Computed values

DFT-r2SCAN predicts that neutral interstitial H in monoclinic MoS$_{2}$TaTe$_{2}$ (space group Pm, monoclinic) (24-atom supercell, referenced to the pure elements) (remark: doubtful: it includes the strain energy of another functional's geometry) has an E$_{form}$ of -0.3 eV.
DFT-r2SCAN gives a neutral Ge vacancy in trigonal BGe$_{2}$Mn$_{6}$ (space group P31m, trigonal) (27-atom supercell, referenced to the pure elements) an E$_{form}$ of 2.3 eV.
DFT-PBEsol gives a neutral Ag antisite on the Sn site in orthorhombic AgS$_{4}$ScSn (space group Imma, orthorhombic) (28-atom supercell, referenced to the pure elements) an E$_{form}$ of 2.4 eV.
DFT-r2SCAN gives the neutral K self-interstitial in monoclinic K$_{2}$Li$_{2}$O$_{4}$Pb (space group C2/m, monoclinic) (27-atom supercell, referenced to the pure elements) an E$_{form}$ of 1.9 eV.
MACE-MPA-0 (machine-learned potential) gives a neutral Ti vacancy in Ti2MoAu (space group Fm-3m) (32-atom cell, from the pure elements) an E$_{form}$ of 2.6 eV.
DFT-r2SCAN predicts that the neutral Sc self-interstitial in cubic Ba$_{2}$HfO$_{6}$Sc (space group Fm$\bar{3}$m, cubic) (30-atom supercell, referenced to the pure elements) has an E$_{form}$ of -6.3 eV.
MACE-MPA-0 (machine-learned potential) predicts that a neutral Pt antisite on the Ni site (site 1 of 4) in monoclinic CoFe$_{6}$Ni$_{4}$Pt (space group Cm, monoclinic) (36-atom supercell, referenced to the pure elements) has an E$_{form}$ of -0.3 eV.
SevenNet-l3i5 (machine-learned potential) predicts that a neutral Mg vacancy in rhombohedral Cu$_{3}$Mg$_{2}$Ni (space group R$\bar{3}$m, rhombohedral) (24-atom supercell, referenced to the pure elements) has an E$_{form}$ of 1.7 eV.
AM05 gives a neutral Au antisite on the Sr site in tetragonal AuSbSr$_{2}$ (space group P4/mmm, tetragonal) (32-atom supercell, referenced to the pure elements) (remark: doubtful: it includes the strain energy of another functional's geometry) an E$_{form}$ of 2.8 eV.
DFT-HSE06 predicts that the neutral Ge self-interstitial in monoclinic ordered Si$_{0.5}$Ge$_{0.4}$Sn$_{0.1}$ (space group Cm, monoclinic) (30-atom supercell, referenced to the pure elements) (remark: doubtful: it includes the strain energy of another functional's geometry) has an E$_{form}$ of 4.3 eV.
DFT (LDA) predicts that a neutral S vacancy (site 1 of 4) in monoclinic PtS$_{6}$Sn$_{3}$Te$_{2}$ (space group Cm, monoclinic) (24-atom supercell, referenced to the pure elements) (remark: doubtful: it includes the strain energy of another functional's geometry) has an E$_{form}$ of 2.0 eV.
GAM gives a neutral O vacancy (site 1 of 3) in monoclinic MnO$_{6}$Sr$_{2}$W (space group P2$_{1}$/c, monoclinic) (40-atom supercell, referenced to the pure elements) (remark: not the ground state; doubtful: it includes the strain energy of another functional's geometry) an E$_{form}$ of 5.1 eV.